Simulation summary

## HfMoO4 (Cmmm), neutral molybdenum monovacancy, 24-atom simulation cell
r²SCAN results
net μ_spin per cell: 2 μB
highest spin moment of any atom: 1.204 μB

## TaNbCAs (P-3m1), tin substitutional on arsenic, 1 of 8 replaced
HISS results
electronic density of states near the Fermi level (within about 0.4 eV): 0.250 states/eV per atom

## Sc2AsSb (P4/mmm), (110) surface, 14.0 Å film
HSE06 results
remark: doubtful: it includes the strain energy of another functional's geometry
specific surface energy: 0.56 J/m2

## TiPtO4 (I41md)
HSE06 results
CBM effective mass: 0.91 m_e

## La3Y2LuO9 (P3m1), nitrogen substitutional on oxygen (next to 2 La, 1 Lu and 1 Y), 11.1% N substitution
LDA results
remark: doubtful
calculated largest eigenvalue gap in the neighborhood of the Fermi level: 0.635 eV

## NaPb2O6I (P21/c), F substituting for O (site 3 of 3), 1 in 24
HSE12 results
calculated largest eigenvalue gap in the neighborhood of the Fermi level: 2.171 eV
calculated E_gap (HOMO-LUMO): 2.171 eV
net μ_spin per cell: 1 μB
highest spin moment of any atom: 0.192 μB

## CaPb2Br6 (C2/m), nanosheet, number of layers: 2
rVV10 results
remark: doubtful
direction-averaged hole mass m_h (harmonic mean): 2.994 m_e

## PdNi3 (R-3m), (10-10) facet, film 4.4 angstroms in thickness
r²SCAN results
specific surface energy: 2.01 J/m2

## Co8Ni (I4/mmm), neutral Ni-on-Co antisite (next to 11 Co and 1 Ni), 27-atom cell, Co-rich
SevenNet-0 (machine-learned potential) results
ΔE_f: 0.03 eV

## YSc3Al4N8 (Cm), neutral O interstitial, 48-atom cell, from the pure elements
optPBE-vdW results
remark: doubtful: it includes the strain energy of another functional's geometry
ΔE_f: -0.51 eV

## Mg3PtGa3Ge2 (P-62m)
TPSS results
electronic density of states near the Fermi level (within about 0.4 eV): 0.225 states/eV per atom

## MnNiS4 (C2/m)
HSE06 results
magnetization M: 0.46 μB/atom